First-principles data

| Crystal | Symmetry | Method | Remark | Energy of mixing from BeCN2 and BeSiN2 in the I-42d structure [meV/atom] |
|---|---|---|---|---|
| Be₄CN₈Si₃ | C2 | HSE | doubtful: it includes the strain energy of another functional's geometry | 116.6 |
| Be₄C₃N₈Si | C2 | HSE | doubtful: it includes the strain energy of another functional's geometry | 223.8 |
| Be2SiCN4 | I212121 | PET-MAD-S 1.6 (machine-learned potential) | doubtful: the cell and its end members may not have kept one structure | 186.9 |